DFT results

compound & space group & method & result \\
\hline
cubic BiCdNa & F4̄3m, No. 216 & PET-OMAD, quasi-harmonic to first order (on a structure that the potential relaxed and DFT didn't) & direction-averaged linear CTE at 300 K (MLIP) 24.4 ppm/K; Grüneisen γ (300 K, ML potential) 1.66; lattice thermal expansion coefficient (1/a)(da/dT) at 300 K with an ML potential 24.4 ppm/K; MLIP-predicted axial thermal expansion coefficient α_b at 300 K 24.4 ppm/K; thermal expansion coefficient along the c axis at 300 K from a machine-learned potential 24.4 ppm/K \\
cubic IrSiTa₆ & Pm3̄, No. 200 & DFT-r2SCAN & calculated electronic band gap 0.00 eV \\